First-principles data

Crystal  Space group  Case  Method  Debye temperature derived from elastic moduli [K]
TiAgAl2  P-6m2  -  r²SCAN  461.2
ScPb3S4  Pm-3m  -  PET-OMAD-S (machine-learned potential)  221.1
RuAu  P-6m2  -  r²SCAN  254.4
CsNa3F4  Pm-3m  -  GGA-PBE  284.3
CaPd  Pm-3m  on the lattice of CaCd  GGA-PBEsol  178.8
CdZn2SSe2  I-4m2  -  GGA-PBEsol  251.2
MgZnSe2  P6_3mc  -  GGA-PBEsol  250.3
ZrNi2Si2  Fmmm  -  PET-OMAD-S (machine-learned potential)  449.6